DFT results

When MgIrAs2 [No. 160] is calculated with PBE, the density of states within about 0.2 eV of the Fermi level is 0.535 states/eV per atom and the mean Fermi velocity is 4.734 10⁵ m/s.
When HfSi [No. 65] is calculated with PBE, the density of states within about 0.2 eV of the Fermi level is 0.470 states/eV per atom.
When WNbS4 [No. 187] (+1% equibiaxial strain in (0001), other strain components zero) is calculated with GFN1-xTB (tight binding), the density of states within about 0.2 eV of the Fermi level is 0.761 states/eV per atom, the energy relative to the unstrained cell is 2.197 meV/atom and the mean in-plane stress, positive in tension is 1.864 GPa.
We ran rVV10 on Ti2TaRu3 [P4/mmm] (remark: doubtful) and found that its density of states within about 0.2 eV of the Fermi level is 0.559 states/eV per atom.
When NiHI [No. 194] (uniaxial strain ∥ [0001]: +0.75%) is calculated with PBE (remark: doubtful), the density of states within about 0.2 eV of the Fermi level is 0.481 states/eV per atom.
We ran PBEsol on MnFe2 [No. 69] (-3% (001) biaxial strain) and found that its density of states within about 0.2 eV of the Fermi level is 1.153 states/eV per atom, its mean Fermi velocity is 3.290 10⁵ m/s, its spin polarisation near the Fermi level is 31.91 %, its largest spin moment on one atom is 1.972 μB and its mean in-plane stress, positive in tension is -17.46 GPa.
We ran optB86b-vdW on CaS3 [No. 25] (remark: doubtful) and found that its density of states within about 0.2 eV of the Fermi level is 0.164 states/eV per atom.
We ran LDA on Hf2PtSe4Te2 [No. 156] and found that its density of states within about 0.2 eV of the Fermi level is 0.171 states/eV per atom.
We ran PBE on W2B [No. 140] (-2% (001) biaxial strain) and found that its density of states within about 0.2 eV of the Fermi level is 0.545 states/eV per atom, its energy relative to the unstrained cell is 16.96 meV/atom and its mean in-plane stress, positive in tension is -11.15 GPa.
When L10 NiFe is calculated with BLYP, the density of states within about 0.2 eV of the Fermi level is 0.593 states/eV per atom, the mean Fermi velocity is 4.700 10⁵ m/s, the spin polarisation near the Fermi level is -43.38 % and the largest spin moment on one atom is 2.612 μB. Measurements on Fe0.5Ni0.5 (alloy, Fm-3m) find an ordered moment of 2.54 μB (single crystal, for Fe, 300 K, disordered, neutron scattering).
When Ta2Nb2AsP3 [No. 5] (uniaxial strain ∥ [100]: +1%) is calculated with PBE (remark: doubtful), the density of states within about 0.2 eV of the Fermi level is 0.104 states/eV per atom.
When As2O3 [No. 132] is calculated with r2SCAN (remark: doubtful), the density of states within about 0.2 eV of the Fermi level is 0.089 states/eV per atom.